tetragonal Mn3CuIn4 [#139]
functional: BEEF-vdW
remark: not the ground state; doubtful
energy of mixing from MnIn and CuIn in the P4/mmm structure: -9.017 meV/atom